DFT results

Crystal  Symmetry  System  Theory  Work function Φ [eV]
(101) NaPoSe2 surface  I41/amd  10.7-Å-thick slab  AM05  3.73
(100) ordered Ta3W0.5Mo0.5 surface  I4/mmm  6.9-Å-thick slab  DFT-r2SCAN  4.81